DFT results

formula	system	method	remark	quadrupole coupling C_Q of ¹⁷O [MHz]
amorphous InGaZnO4 cooled from the melt at 3 K/ps	O atom (bonded to 3 In; 2.97 Å from the defect) at an O vacancy holding one H (charge +1; as H on metal; the missing O was bonded to 3 In and 1 Zn; nearest metals Zn at 2.0 Å, In at 2.0 Å, In at 2.7 Å, In at 3.1 Å and Ga at 3.3 Å)	HSE06 on r2SCAN geometries	such values missed their lab check; a learned potential made the glass	3.98